First-principles data

When a complex of a N interstitial and S on a lattice site (Nᵢ–S_Si) in silicon-I (charge 0, spin 1/2, about Cs symmetry, nucleus: Si with 1 S at 2.34 Å and 3 Si at 2.34 to 2.36 Å, with the most spin, mean of 2 alike) is calculated with DD-PBE0 on HSE06 geometries (remark: the cell is far too small for this state), the Voronoi atomic spin population ρ is 0.081 electrons.

We ran PBEsol on HSE06 geometries on a complex of a Zr atom occupying a Hf lattice site and a Nb atom occupying a Hf lattice site (Zr_Hf–Nb_Hf) in baddeleyite-type hafnia (charge 0, spin 1/2, about C1 symmetry, nucleus: Hf with 7 O at 2.05 to 2.24 Å, 3.39 Å from the atom with the most spin) and found that its Voronoi atomic spin population ρ is 0.011 electrons.

We ran HSE06 hybrid DFT on a complex of a Mg atom occupying a Si lattice site and a Cl atom occupying a C lattice site (Mg_Si–Cl_C) in 4H-silicon carbide [No. 186] (4H polytype, charge 0, spin 1/2, on the hexagonal site of C and the quasi-cubic site of Si, about C1 symmetry, nucleus: Cl with 3 Si at 2.21 to 2.47 Å and 1 Mg at 2.32 Å, part of the defect, 2.47 Å from the atom with the most spin) and found that its Voronoi atomic spin population ρ is 0.020 electrons, its atomic s spin population ρ_s (PAW sphere) is 0.005 electrons, its PAW-sphere p spin population of the atom is 0.005 electrons and its d-projected spin magnetization within the atom's PAW sphere is 0.003 electrons.

When a complex of a Cl atom occupying an O lattice site and a C atom occupying an O lattice site (Cl_O–C_O) in monoclinic zirconium dioxide (charge 0, spin 1/2, on the O site with 4 Zr at a mean 2.21 Å and the O site with 3 Zr at a mean 2.09 Å, about C1 symmetry, nucleus: Zr with 6 O at 2.03 to 2.22 Å and 1 Cl at 2.44 Å, 4.71 Å from the atom with the most spin) is calculated with DD-PBE0 on HSE06 geometries (remark: this charge is never the stable one), the Voronoi atomic spin population ρ is 0.012 electrons.